DFT results

Calculations on neutral O at an interstitial site in ZrSSe [P6<sub>3</sub>mc] (24-atom cell) with r²SCANh yield a theoretical maximum gap around the Fermi energy of 1.532 eV and a theoretical energy gap between occupied and unoccupied states of 1.532 eV. Experiment gives ZrSSe (P-3m1) a band gap of 1.46 eV (single crystal, n-type, approximate). Calculations on NbWS3Te [Pmm2] with HSE06 yield an average DOS within approximately ±0.4 eV of the Fermi level of 0.282 states/eV per atom. Calculations on the (10-10) face of Ag<sub>5</sub>Au [P-62m] (17.1 Å film) with HSE06 yield a theoretical energy band gap of 0.00 eV. Calculations on the (10-10) face of NiMoAs [P-62m] (20.6 Å film) with r²SCAN yield a workfunction of 4.24 eV. With PBEsol, we obtain for a Ga dopant on a W site in WO<sub>3</sub> (tungstia) [Pm-3m] (1 in 8) (remark: doubtful) a net spin magnetic moment per cell of 3 μ_B and a largest single-site spin moment (m<sub>max</sub>) of 0.261 μ_B. Calculations on Sn<sub>3</sub>Pd<sub>2</sub>RhYLa<sub>2</sub> [Amm2] with MACE-MPA-0 (machine-learned potential) yield a lowest ω<sub>opt</sub>(Γ) (< 0 if imaginary) of 77.08 1/cm. With r²SCAN, we obtain for neutral Ta on the Nb site in NbTaSi<sub>3</sub>C<sub>5</sub> [P3m1] (40-atom cell) an average outward movement of the atoms coordinating the defect site of -0.009 angstrom and a max. displacement of host atoms of 0.019 angstrom. With HSE06, we obtain for PrBa<sub>2</sub>SbO<sub>6</sub> [R-3] (remark: doubtful) a theoretical maximum gap around the Fermi energy of 3.429 eV and a theoretical energy gap between occupied and unoccupied states of 3.429 eV. With TASK, we obtain for the (100) face of CaKAs [P4/nmm] (7.6 Å film) a conduction band minimum below the vacuum level of 0.71 eV. With PBEsol, we obtain for the (100) face of Zn<sub>2</sub>MgS<sub>2</sub>Te [Imm2] (4.0 Å film) a conduction band minimum below the vacuum level of 3.30 eV. With MACE-MPA-0 (machine-learned potential), we obtain for Zn<sub>3</sub>AlMn<sub>4</sub> [I4/mmm] a V/N of 13.5 Å^3/atom. With PBEsol, we obtain for a (100) thin film of KCuO<sub>2</sub> (potassium cuprate(III)) (about 9 Å thick) a unit-cell parameter a of 5.400 angstrom, a cell parameter along the b axis of 11.44 angstrom, a mean nearest-neighbour distance of 2.006 angstrom and a vertical distance between the top and bottom atoms of 6.710 angstrom. With LDA, we obtain for the (111) face of Cu3Au-type Pd<sub>3</sub>Mn (11.1 Å film) (remark: doubtful: it includes the strain energy of another functional's geometry) a surface formation energy of 1.94 J/m². With r²SCAN+rVV10, we obtain for the (11-20) face of ordered K<sub>0.8</sub>Na<sub>0.2</sub>At [R-3m] (10.0 Å film) a VBM depth below vacuum of 5.42 eV. With r²SCAN, we obtain for the (100) face of CuAgCs<sub>2</sub>Br<sub>6</sub> [I4/mmm] (14.8 Å film) a conduction band minimum below the vacuum level of 5.89 eV. Calculations on a neutral O vacancy defect in MgK<sub>2</sub>C<sub>2</sub>O<sub>6</sub> [R-3m] (33-atom cell) with PBEsol yield an average outward movement of the atoms coordinating the defect site of -0.185 angstrom and a max. displacement of host atoms of 0.195 angstrom. Calculations on Zn<sub>2</sub>CdSTe<sub>2</sub> [P3m1] with r²SCAN yield a theoretical energy band gap of 1.14 eV. Calculations on a Co dopant on a P site (site 1 of 5) in BeP<sub>2</sub> (beryllium diphosphide) [C2/c] (1 in 48) with PBEsol yield a ΔE<sub>sub</sub> of 2.44 eV. Calculations on a neutral N interstitial in ordered W<sub>0.5</sub>Mo<sub>1.5</sub>N [P-4m2] (24-atom cell, from the pure elements) with HSE06 (remark: doubtful: it includes the strain energy of another functional's geometry) yield a ΔE<sub>f</sub> of -0.39 eV. With LDA (VWN), we obtain for SbTeCl [P3m1] a directional harmonic mean hole mass ⟨1/m<sub>h</sub>*⟩⁻¹ of 0.858 mₑ. Calculations on a Ga dopant on a Si site in AlSc<sub>2</sub>Si<sub>2</sub> [C2/m] (1 in 12) with PBEsol yield an average DOS within approximately ±0.4 eV of the Fermi level of 0.500 states/eV per atom. Calculations on a neutral Sb-on-In antisite in In2Al2AsSb3 [P-4m2] (32-atom cell, from the pure elements) with LDA (remark: doubtful: it includes the strain energy of another functional's geometry) yield a ΔE<sub>f</sub> of 1.44 eV. Calculations on a neutral S vacancy defect (site 2 of 3) in HgBa<sub>2</sub>S<sub>3</sub> [Pnma] (48-atom cell) with HSE06 yield a theoretical maximum gap around the Fermi energy of 1.928 eV and a theoretical energy gap between occupied and unoccupied states of 1.928 eV. Calculations on a neutral Hf vacancy defect (next to 6 N) in Hf<sub>4</sub>BN<sub>3</sub> [Pm-3m] (32-atom cell) with r²SCAN yield an average DOS within approximately ±0.4 eV of the Fermi level of 0.203 states/eV per atom.